Calculated properties

- orthorhombic AsMgPSn (I212121), (010) face: r²SCAN+rVV10 surface energy σ 0.91 J/m2
- wurtz-kesterite Li2Se4SnZn, (032) face: r²SCAN+rVV10 (remark: perhaps lowered by a distortion) surface energy σ 0.45 J/m2
- cubic Al3Hf3N (Fd-3m), (110) face: r2SCAN surface energy σ 1.93 J/m2
- monoclinic Ba3BrO2 (P21/m), (20-1) face: r2SCAN (remark: perhaps lowered by a distortion) surface energy σ 0.34 J/m2
- hexagonal AlGd3S7Zn (P63), (21-31) face: r2SCAN surface energy σ 0.72 J/m2
- hexagonal C2GeTi3 (P63/mmc), (10-11) face: r2SCAN surface energy σ 2.23 J/m2
- chalcopyrite BCuS2, (102) face: r2SCAN surface energy σ 0.46 J/m2
- hexagonal lithium peroxide, (20-21) face: r2SCAN (remark: may be polar) surface energy σ 0.98 J/m2
- Ba3Ca2Si2N6 (C2/c), (110) surface: r2SCAN surface energy σ 0.82 J/m2
- cubic Al7As8In (F-43m), (100) face: r2SCAN surface energy σ 1.14 J/m2
- SrLa2O4 (Fd-3m), (111) surface: r2SCAN surface energy σ 1.04 J/m2
- rhombohedral As3NaZn4 (R-3m), (10-17) face: r²SCAN+rVV10 surface energy σ 0.60 J/m2